Calculated properties

An O atom (neighbours Ga at 1.79 Å (which has 4 O), In at 2.05 Å (5 O), Zn at 2.09 Å (5 O)) in glassy InGaZnO4 (melt-quench model no. 1, without defects, 1 eV smearing, energy calibration from the experimental ZnO peak position) was studied in LAK with a full core hole on r²SCAN geometries (remark: such values missed their lab check; a learned potential made the glass), where its onset of the O K-edge absorption (where the cross-section reaches 0.25 Mb) equals 531.42 eV, its centroid of the O K-edge absorption (over 528 to 548 eV) equals 538.58 eV, its peak energy of the O K-edge absorption (1st of 4 peaks) equals 533.8 eV, its peak energy of the O K-edge absorption (2nd of 4 peaks) equals 539.2 eV, its peak energy of the O K-edge absorption (3rd of 4 peaks) equals 541.0 eV and its peak energy of the O K-edge absorption (4th of 4 peaks) equals 545.6 eV.